DFT results

We ran HSE06 on Na substituting for Al in AlN (charge 0, spin 1, about Cs symmetry, nucleus: N with 4 Al at 1.87 to 1.90 Å, 2.85 Å from the atom with the most spin, mean of 2 alike) and found that its ¹⁴N principal hyperfine coupling constant (smallest in magnitude) is 0.36 MHz, its ¹⁴N HFC principal value Aii (second largest in magnitude) is 0.37 MHz, its principal ¹⁴N hyperfine coupling constant of largest magnitude is 4.75 MHz and its core-polarization correction to the ¹⁴N Fermi-contact hyperfine coupling is -1.37 MHz.